clean Rh(111), surface Rh atom (bonded to 9 Rh, and to S of the adsorbate; 0.1 Å above the adsorbate-free surface's top heavy atom; one of 3 alike) beside reacted COS (split into CO (on Rh) and S (on Rh)), coverage 1.01 per nm²; PBEsol ΔSCF on r²SCAN+rVV10 geometries (remark: its lab check passed, but had no case like this; other products may be lower); Rh 3d5/2 BE (vs. E_F, one-point calibration to experiment): 307.06 eV; XPS chemical shift of Rh 3d5/2 from the substrate component: -0.16 eV